crystal; symmetry; system; method; remark; result
alpha-quartz SiO2; P3221; iridium at the silicon position, spin-polarized, total moment 2 μB at charge state -3 and 1 μB at charge state -4; HISS; "the spin is unsure; an unsure charge correction; such barriers missed their lab check, and real ones can be far lower"; "classical electron capture barrier at charge -3 from the configuration coordinate diagram 0.03 eV; E_b (Marcus), electron capture, q = -3 0.03 eV"
monoclinic HfO2; P21/c; cobalt at the hafnium position, spin-polarized, total moment 5 μB at charge state 0 and 4 μB at charge state -1; HISS; "the same atoms are lower as another defect; the host also self-traps holes; such barriers missed their lab check, and real ones can be far lower"; "classical barrier for hole capture at charge state -1 (configuration-coordinate diagram) 0.00 eV; activation barrier for capture of a hole at charge -1, Marcus model 0.00 eV"